Simulation summary

Sr<sub>2</sub>Cu<sub>3</sub>O<sub>5</sub> [Cmmm] by r2SCAN => bulk modulus 116 GPa
Ba<sub>2</sub>SrMoO<sub>6</sub> [P2<sub>1</sub>/c], bands: hse06, direction: fastest, kelvin: 300, field: 100, length: 50 by ensemble Monte Carlo (on r2SCAN's valleys corrected by HSE06) (remark: with couplings borrowed from higher states) => electron mobility along the field by Monte Carlo 36 cm²/(V s)
CdInAlS4 [I-4] by r2SCAN+rVV10 => bulk modulus 40 GPa
Ag<sub>6</sub>(TeO<sub>6</sub>)(O<sub>2</sub>) [R-3] by r2SCAN => energy of formation -0.38 eV per atom
Sc3GaO6 [R-3] by Boltzmann equation in r2SCAN => share of the lattice thermal conductivity that is tunnelling between modes at 300 K by the Boltzmann equation in r2SCAN 6.36 %, ratio of the best direction's lattice thermal conductivity to the worst's at 300 K by the Boltzmann equation in r2SCAN 1.09, lattice thermal conductivity in its worst direction at 300 K by the Boltzmann equation in r2SCAN 12.03 W/(m K), mean width of the phonons, as a share of their frequency, in r2SCAN at 300 K 1.5 %, mean lattice thermal conductivity at 300 K by the Boltzmann equation in r2SCAN 12.73 W/(m K)
InSb(P<sub>2</sub>O<sub>7</sub>)<sub>2</sub> [Pna2<sub>1</sub>] by r2SCAN => energy of formation -2.17 eV per atom
olivine-type Ca<sub>2</sub>SiSe<sub>4</sub> by r2SCAN => lattice thermal conductivity in its best direction at 300 K by the Boltzmann equation in r2SCAN 3.10 W/(m K)
Sr2Sc2O5 [Cmce], (010) surface by r2SCAN (remark: perhaps lowered by a distortion) => surface energy 0.83 J/m²
Ti<sub>2</sub>BN [Cmcm], (111) surface plane by r2SCAN => work function 3.60 eV
Ag2ZnIn2S5 [Cm] by r2SCAN => lattice thermal conductivity in its best direction at 300 K by the Boltzmann equation in r2SCAN 1.94 W/(m K)
Ac<sub>2</sub>Ga<sub>2</sub>Te [R-3m], (10-17) surface plane by r2SCAN+D4 => surface energy 1.05 J/m²
ordered Ga<sub>0.5</sub>Al<sub>0.5</sub>N [Pna2<sub>1</sub>] by DD-RSH-CAM with spin-orbit coupling => computed band gap 5.05 eV
TiGeO<sub>4</sub> [I4<sub>1</sub>/amd] by r2SCAN => bulk modulus 230 GPa
Mg<sub>2</sub>MnF<sub>6</sub> [P4<sub>2</sub>/mnm] by r2SCAN+U => computed least direct gap 4.60 eV
La<sub>4</sub>Co [I4<sub>1</sub>/amd], (112) surface plane, non-spin-polarized by r2SCAN+rVV10 => work function 2.67 eV
TiICl<sub>2</sub> [P-1] by r2SCAN+U+rVV10 => density 3.47 g/cm³, energy above competing phases 10 meV/atom